crystal, space group, system, theory, remark, result
Sr2Rh3Sn, No. 166, "Bi-on-Sn substitution (BiSn), 1 of 4 replaced", r2SCAN, -, substitution energy 0.47 eV
BaZn2InSn, No. 129, "(100) face, 7.0 Å slab", r2SCAN, -, mean distance to the nearest neighbour 2.881 Å; distance between the film's outermost nuclei 5.147 Å; shortest distance between two atoms 2.641 Å
LaNiGe3, No. 107, "Sb-on-Ge substitution (SbGe) (5-fold site), 1 of 15 replaced", r2SCAN, -, density of states within about 0.4 eV of the Fermi level 0.264 states/eV per atom
TaHf2S4TeSe, Cm, -, PET-OMat-S (machine-learned potential), doubtful: it includes the strain energy of another functional's geometry, formation energy -1.09 eV per atom
NiAuSn4, P4/mmm, "neutral Sn-on-Au antisite, 24-atom cell, from the pure elements", SevenNet-0 (machine-learned potential), -, formation energy 0.83 eV
NbWMo2Si8, No. 123, "neutral vacancy on the Si sublattice (VSi) (next to 4 Mo, 1 Nb and 5 Si), supercell size: 48 atoms", r2SCAN, -, mean outward shift of the defect site's first shell of neighbours 0.005 Å; largest shift of a host atom 0.112 Å
MgCd2Zn4S7, Cm, "neutral Zn-on-Cd antisite (site 2 of 2), 28-atom cell, from the pure elements", r2SCAN, -, formation energy -0.30 eV
Mn2AuS4, No. 227, -, PBEsol, -, density of states within about 0.4 eV of the Fermi level 0.537 states/eV per atom; spin polarisation near the Fermi level -61.81 %; largest spin moment on one atom 2.355 μB
ordered Ta0.4Nb0.6Ru, No. 10, "neutral vacancy on the Ta sublattice (VTa), supercell size: 30 atoms", r2SCAN, -, density of states within about 0.4 eV of the Fermi level 0.656 states/eV per atom
CdZn2O3, No. 119, "(100) face, 9.9 Å slab", vdW-DF3-opt1, doubtful: it includes the strain energy of another functional's geometry, surface energy 1.06 J/m²
WSnS2Se2, -, "Te substituting for Se (2-fold site) in a sheet, 25% Te", BEEF-vdW, doubtful, work function 5.92 eV
DyFe4Si2, No. 136, "(100) face, 7.0 Å slab", SevenNet-0 (machine-learned potential), -, surface energy 1.78 J/m²
LaSc2Al3, No. 123, "(110) face, 12.2 Å slab", HSE12s+SOC, -, density of states within about 0.2 eV of the Fermi level 0.389 states/eV per atom
BaHOBr, Pnma, "(010) surface, 4.3 Å film", HSEsol+SOC, -, ionization energy 7.19 eV
HfAu2Zn, -, "film, in (110) orientation,, film thickness ~9 Å", optPBE-vdW, -, density of states within about 0.2 eV of the Fermi level 0.589 states/eV per atom
PtAuAgZn, No. 99, "(110) face, 4.1 Å slab", PBEsol, -, surface energy 1.46 J/m²